DFT results

Pd6Cu5Ge (space group Cmmm), (010) surface, 12.6 Å film | r²SCAN+D3(BJ)-ATM | calculated Eg: 0.00 eV
Bi4S2TeSeCl4 (space group No. 8) | HSE06+D3 | average nearest-neighbor distance around Te (CN = 3): 2.989 Å | average nearest-neighbor distance around Se (CN = 3): 2.815 Å
Rb2NaRhCl6 (10-10) surface (space group No. 164), 12.0 Å thin film | mBEEF (remark: doubtful: it includes the strain energy of another functional's geometry) | surface energy σ: 0.14 J/m2
InGeTe3 (space group No. 148), sheet, layer count 1 | rVV10 | VBM depth below vacuum: 5.37 eV
AlB2-type MoB2 (11-20) surface, 4.5 Å thin film | LDA | average DOS within approximately ±0.2 eV of the Fermi level: 0.566 states/eV per atom
Cu3Au-type TiIr3, W_Ti, substitution level 1/8 | r²SCAN+SOC | average DOS within approximately ±0.4 eV of the Fermi level: 0.610 states/eV per atom
Co3Ni2O8 (space group No. 12) | r²SCAN | unit-cell edge length a: 9.060 Å | b-axis lattice constant: 5.561 Å | unit cell dimension c: 4.785 Å | theoretical density: 5.851 g/cm^3 | mean nearest-neighbor separation: 1.857 Å | β (conventional cell): 96.29 °
CdMg5Te6 (space group No. 8) | GGA-PBEsol | formation enthalpy: -0.75 eV/atom
ordered Hg0.6Zn0.4Se0.2Te0.8 (space group No. 44), Va_Hg⁰ (site 3 of 3), supercell of 30 atoms | TM | calculated largest spacing between adjacent energy levels near the Fermi level: 0.290 eV | calculated occupied-unoccupied gap: 0.000 eV
BaMn2PAs (1 0 0) surface (space group No. 107), 3.8 Å thin film | HSE06 (remark: doubtful: it includes the strain energy of another functional's geometry) | surface energy σ: 0.69 J/m2
CoTeMoO6 (space group No. 18) | HISS (remark: not the ground state) | calculated Eg: 4.18 eV
CaYCu2Ge2 (space group No. 164) | WC (remark: doubtful: it includes the strain energy of another functional's geometry) | formation enthalpy: -0.59 eV/atom